First-principles data

A Be-on-Mo substitution in rhombohedral MoS2 was studied in DD-RSH-CAM, where its nearest-neighbor Be-S distance (charge state 0) equals 2.04 Å, its beryllium displacement from the lattice site in the 0 charge state equals 0.84 Å, its nearest-neighbor Be-S distance (charge state -1) equals 2.04 Å, its beryllium displacement from the lattice site in the -1 charge state equals 0.82 Å, its nearest-neighbor Be-S distance (charge state -2) equals 2.04 Å and its beryllium displacement from the lattice site in the -2 charge state equals 0.82 Å.